Simulation summary

crystal	space group	method	result
C24H28Nd2O26	No. 2	r2SCAN+rVV10	C11 63.1 GPa; C12 21.7 GPa; C13 39.4 GPa; C22 33.3 GPa; C23 22.5 GPa; C33 112 GPa
ZrNbAl6	No. 123	DFT (r2SCAN)	C11 233 GPa; C12 96.6 GPa; C13 46.5 GPa; C33 254 GPa; C44 109 GPa; C66 145 GPa
Ca2HfS4	No. 55	DFT (r2SCAN)	C44 41.8 GPa; C55 35.9 GPa; C66 35.7 GPa
Li2AgGe	R-3m	DFT (r2SCAN)	C11 126 GPa; C12 39.8 GPa; C13 9.7 GPa; C33 141 GPa; C44 25.2 GPa; C14 18.8 GPa